Simulation summary

RPBE + harmonic transition-state theory on rescaled r2SCAN geometries and vibrations predicts that an extra N atom in amorphous W36Si14N50 (mean over cells, no tunneling) (remark: not checked against measurements; an unconverged hop may be higher; one hop may have a higher saddle; leaves out a cell with no converged saddle; exchange with the host's own atoms wasn't searched, and may be easier; for H in metallic glasses such barriers are mostly above the measured ones; a learned potential made the glass; may be off by several orders of magnitude) has a log₁₀ D (D in m²/s) at 25 °C of -60.1, a log₁₀ D (D in m²/s) at 100 °C of -49.4 and a log₁₀ D (D in m²/s) at 400 °C of -30.4. LC-ωPBE-D3(BJ)/SMD//B3LYP-D4 gives silicon–bromine bond cleavage by NH3 in aqueous media on a halogen-etched silicon surface modeled as a Si(SiH3)3–Br cluster (1 M etchant, 3 more waters treated explicitly, associative channel) (remark: this method missed its lab check; no saddle was found, so a constrained structure stands in for it) a ΔG(isolated reactants → transition state 2) for cleavage of the Si–Br bond at 25 °C of 23.0 kJ/mol. r2SCAN-D4/SMD//B3LYP-D4 gives the reaction NH2OH + GeH(SiH3)3 → GeH(ONH2)(SiH3)2 + SiH4 in aqueous solution (undissociated species, c = 1 mol/L, pure H2O as implicit solvent only) (remark: checked against only a few measurements) a reaction Gibbs energy Δ_rG at 25 °C of 14.3 kJ/mol. HSE predicts that a substitutional S impurity complexed with a substitutional Zn impurity (SSi–ZnSi) in c-Si (charge +1, spin 1/2, about Cs symmetry, nucleus: Si with 4 Si at 2.35 to 2.36 Å, 3.81 Å from the atom with the most spin, mean of 2 alike, the lower in isotropic coupling's size of 2 such) (remark: probably depends on the cell's size; the isotropic part lacks core polarization) has a ²⁹Si principal hyperfine coupling constant (smallest in magnitude) of -1.19 MHz, a ²⁹Si hyperfine parameter A_2 (principal values ordered by magnitude) of -1.25 MHz and a ²⁹Si A-tensor eigenvalue of greatest magnitude of -8.71 MHz. r²SCAN gives Mo3Si (#223) (Cr3Si structure, sheared on the (011) plane in the [100] direction, all other stresses zero) (remark: this method missed its lab check; in r2SCAN an instability sets in before the peak) a theoretical strength in shear τ_th (first local maximum of the Cauchy stress) of 24.2 GPa and a τ_ideal/G of 0.203. r2SCAN+rVV10 predicts that the reaction Si-H + H2S → Si-SH + H2 of one molecule with one Si-H bond in a-Si:H with 10 at.% H (H12Si108 model) (at one 1.5 Å bond picked for a low transition state, with the attacked Si bonded to 1 H and 3 Si, and the leaving H to 1 Si, at the transition state) (remark: a learned potential made the glass; the highest of 3 saddles; a higher saddle may lie on the way; the gap nearly closes, so one determinant may be unreliable) has a QTAIM charge of the attacked Si center of -0.01 e, a Bader charge q(H) of the leaving atom of -0.02 e, a Bader charge of the molecule-derived S of -0.41 e and a q_Bader(transferred H) of -0.01 e. HSE06-D3(BJ)//r2SCAN+rVV10 predicts that the reaction O-Ni(acac)* + H2 → O-NiH* + Hacac (co-reactant's ligand exchange; following O-H* + Ni(acac)2 → O-Ni(acac)* + Hacac; the grafted Ni is bonded to one O and one OH of the surface) on hydroxylated (101) surface of α-cristobalite SiO2, 4.9 OH nm⁻², all single silanols (1.63 nm² supercell) (remark: not checked against measurements) has a ΔE_ads before reaction (negative if bound) of -0.09 eV, a net reaction energy including product desorption, from separated reactants to separated products of 1.98 eV, an E(separated products, best site found) − E(separated reactants) of 1.85 eV, a pre-desorption reaction energy, from separated reactants to adsorbed products of 1.04 eV and a desorption energy E_des (gaseous product) of 0.93 eV. r2SCAN+rVV10 gives one H2 molecule on free-standing monolayer h-BN with a triangular 16-atom hole (ten B and six N) whose 12 rim atoms are replaced by O (in the vdW physisorption well on the side called upper, the two sides of the relaxed defect not being equivalent) a height of its centre of mass above the sheet's mid-plane of 2.15 Å, an in-plane c.m. offset from the middle of the defect of 3.25 Å, a molecular tilt angle relative to the sheet normal of 41 °, a net molecular charge (Bader) of 0.00 e, a minimum distance between H of the molecule and O of the sheet of 2.79 Å and a minimum distance between H of the molecule and B of the sheet of 3.25 Å.